DFT (r2SCAN) predicts that Al on Ga's site with added F near the interface of amorphous SiO2 on amorphous InGaZnO4 (model 2) (2.3 Å into the amorphous InGaZnO4 from interface 1) (remark: one site in one model; the passivant doesn't stay bonded at the defect; not checked against measurements) has a binding energy (positive if bound) relative to interstitial F 7.0 Å into the amorphous InGaZnO4, Fermi level at mid-gap of amorphous InGaZnO4 of 0.50 eV and a binding energy of F relative to interstitial F at 7.0 Å into the amorphous InGaZnO4, positive for bound, E_F at the a-InGaZnO4 CBM of 0.50 eV.